First-principles data

When In4Ga3P5Sb2 (R3m) is calculated with PET-OMat-S (machine-learned potential), the lowest optical phonon at the zone centre (negative if imaginary) is -26.58 cm⁻¹.
We ran Stillinger-Weber (force field) on Cd2HgZnS4 (Pm) and found that its bulk modulus is 65 GPa.